Heusler Ni2MnSn in Fm-3m, (110) surface, 8.6 Å film
functional: PBE
surface energy: 1.23 J/m²